{"compound": "CsPt₂S₃ (0001)", "space_group": "R3̄m", "method": "r2SCAN", "ionization energy [eV]": 3.07}